{"compound": "rhombohedral LuGaAl₂O₆", "space_group": "R3m, #160", "method": "LDA", "mean atomic volume [Å³/atom]": 10}
{"compound": "orthorhombic Ga₄NP₃", "space_group": "Pmm2, #25", "method": "HSE06", "mean atomic volume [Å³/atom]": 18}
{"compound": "tetragonal Nb₂MoPd", "space_group": "P4/mmm, #123", "method": "r²SCAN", "mean atomic volume [Å³/atom]": 17}
{"compound": "tetragonal Ag₂GaAlO₄", "space_group": "I4̄, #82", "method": "GGA-PBEsol", "mean atomic volume [Å³/atom]": 13}